DFT results

r²SCAN+rVV10 predicts that the reaction [C5H13O2Si]* + Ru(dmbd)(CO)3 → [C5H13O2Si]Ru(dmbd)(CO)2* + CO (Ru(dmbd)(CO)3 = tricarbonyl(2,3-dimethylbutadiene)ruthenium) at a full inhibitor layer of trimethoxy(propyl)silane (bound by Si(nPr)(OMe)3 + H* → SiC5H13O2* + CH4O; 2.8 per nm²) on OH-terminated amorphous SiO2 (4.1 OH nm⁻²) (surface cell area 1.45 nm²) (remark: one patch of a glass that a learned potential made; the slab has a lower form) has a Bader charge on the reacting O atom in the transition state of -1.41 e, a Bader charge on the reacting Ru atom in the transition state of 0.85 e and a Bader charge on the reacting C atom in the transition state of 1.14 e.

r²SCAN+rVV10 gives the reaction Ru(dmbd)(CO)3 → Ru(dmbd)(CO)2* + CO (Ru(dmbd)(CO)3 = tricarbonyl(2,3-dimethylbutadiene)ruthenium) on OH-terminated amorphous Al2O3 (7.2 OH nm⁻²) (surface cell area 1.11 nm²) (remark: one patch of a glass that a learned potential made; the slab has a lower form) a Bader charge on the reacting O atom in the transition state of -1.36 e, a Bader charge on the reacting Ru atom in the transition state of 0.85 e and a Bader charge on the reacting C atom in the transition state of 1.15 e.

r²SCAN+rVV10 predicts that the reaction Hf(NMe2)4 → Hf(NMe2)3* + NMe2* (dissociative adsorption) on unfunctionalized a-HfO2 (cell area 1.19 nm²) (remark: one patch of a glass that a learned potential made; the saddle covers only a later part of the step; the saddle may be that of another motion; charges from the smooth valence density) has a net Bader charge of the reacting O at the TS of -1.32 e and a net Bader charge of the reacting N at the TS of -1.28 e.